zircon-type HfSiO₄, lanthanum-nitrogen pair (La_Hf–N_O), charge 0, Cs symmetry | RPBE at r2SCAN's lattice | N–Si bond length at the defect: 1.745 Å
the product complex of the gas-phase protolysis Sc(Me-amd)3 + HI → Sc(Me-amd)2I + HMe-amd, singlet; HMe-amd: N,N'-dimethylacetamidine, Me-amd: N,N'-dimethylacetamidinate | PBE0-D3(BJ)//ωB97X-D3(BJ) (remark: not checked against measurements) | enthalpy relative to the separated reactants at 298 K: -157.8 kJ mol⁻¹
gas-phase protolysis WH2Cp2 + HN(CH3)2 → WH(N(CH3)2)Cp2 + H2 | PW6B95-D3(BJ)//ωB97X-D3(BJ) (remark: the same calculation in ωB97M-V missed its lab check on activation energies) | enthalpy of the singlet transition state relative to the separated reactants at 298 K: 260.6 kJ mol⁻¹
SiH₂I₂* → SiH₂I* + I* step on a CoSi(100) slab with Co/Si termination and 0.6 iPr-dad per nm² already adsorbed, 1.56 nm² cell, iPr-dad: 1,4-diisopropyl-1,4-diazabutadiene | rev-vdW-DF2 (remark: this method missed its lab check on clean surfaces' barriers; an adsorbed state may be short-lived; it may split as it lands) | activation energy from the adsorbed reactant: 0.11 eV
HCl adsorbed on Si-terminated PtSi(011) (axes b < a < c) precovered with 10.1 F per nm², 1.58 nm² cell | RPBE//rev-vdW-DF2 (remark: the same calculation in rev-vdW-DF2 missed its lab check on clean surfaces; the surface itself rearranges; the layer rearranges into a lower form than its reference; an adsorbed state may be short-lived; the layer has a lower arrangement that the search missed; may include a further rebuilding of the surface) | adsorption energy ΔE_ads (exothermic negative): 0.03 eV | adsorption energy penalty vs. the clean surface (positive = weaker binding): -0.02 eV
reaction Sc(MeCp)3* → Sc(cyclo[C(CH2)CHCHCHCH])(MeCp)2* + H* on Al/Sc-terminated Al3Sc(111) precovered with 2.0 (MeCp) per nm², 2.03 nm² cell | optB88-vdW//rev-vdW-DF2 (remark: the same calculation in rev-vdW-DF2 missed its lab check on clean surfaces' barriers; the surface itself rearranges) | activation energy from the adsorbed reactant: 1.00 eV | ΔΔE_TS (covered − clean, each vs. gas phase): 0.14 eV
a-In-Ga-O (cation ratio In:Ga = 1:2), O atom (neighbours Ga at 1.87 Å (which has 4 O), In at 2.06 Å (7 O), In at 2.18 Å (6 O); 3.84 Å from the defect) at an O vacancy (charge 0; the missing O was bonded to 1 In and 2 Ga; nearest metals Ga at 1.5 Å, In at 1.5 Å, Ga at 2.5 Å, Ga at 3.3 Å and In at 3.4 Å) | r2SCAN ΔSCF (remark: not checked against measurements; a learned potential made the glass) | O 1s XPS binding energy shift vs. the mean over O atoms in the defect-free film: 0.06 eV
clean (111) surface of rhodium, Cr atom (in C4CrO4; bonded to 4 C, and to 3 Rh of the surface) of reacted Cr(CO)6 (split into C4CrO4 (on Rh) and 2 × CO (on Rh)), coverage 1.01 per nm² | r2SCAN+rVV10 (remark: other products may be lower) | Cr-C bond length (min): 1.88 Å | Cr-C bond length (max): 2.02 Å | shortest adsorbate–surface Cr–Rh distance: 2.42 Å | distance from Cr to the farthest surface Rh atom bonded to it: 2.62 Å | height above the topmost non-hydrogen atom of the adsorbate-free surface: 1.9 Å
layered hexagonal (held flat) ZnO with In on 8.33% of the cation sites and compensating vacancies on 4.17% of the cation sites, stress-free, one quasi-random Zn42In4O48 cell | HSE06 on r2SCAN+rVV10 geometries (remark: this method missed its lab check) | theoretical band-gap energy (counting any defect levels): 2.53 eV
reaction SiH4* → SiH3* + H* on Si-terminated IrSi(011) (axes b < a < c) precovered with 4.4 PF3 per nm², 1.57 nm² cell | r2SCAN+rVV10//rev-vdW-DF2 (remark: the same calculation in rev-vdW-DF2 missed its lab check on clean surfaces' barriers; the saddle is mainly another motion than the bond's breaking) | activation energy from the adsorbed reactant: 0.11 eV | energy of the activated complex relative to the reactant in the gas phase: -0.15 eV
Cu substituting for Si at the (114)[1-10] symmetric tilt grain boundary in C11b MoSi2, one solute atom per 0.81 nm² | r²SCAN (remark: not checked against measurements; the host has moments that may be an artifact; the fracture surfaces are metastable) | effect of solute on work of separation, per solute atom, Rice-Wang (positive = cohesion-enhancing, negative = embrittling), without solute rearrangement to other surface sites: 0.74 eV | work of separation with solute minus that without, per area (solute not moved to another surface site after cleavage): 0.15 J m-2 | E_seg^FS (substitutional in bulk MoSi₂ → as-cleaved surface site, negative = bound): -0.59 eV
ZB GaAs, oxygen-silicon pair (O_As–Si_As), charge 0, Cs symmetry, local vibrational mode: the highest of 6 | r²SCAN | fraction of the mode's kinetic energy localized on the defect's Si atom: 0.78 | fraction of the mode's kinetic energy on a Ga atom 2.34 Å from the defect's Si atom: 0.13 | higher of the kinetic energy distribution (KED) fractions for the 2 gallium atoms 2.37 Å from the defect's silicon: 0.03 | kinetic energy fraction of the mode localized on the smaller contributor of the 2 Ga neighbors at 2.37 Å from the defect Si: 0.03 | displacement angle θ relative to ⟨100⟩ (defect Si): 14 °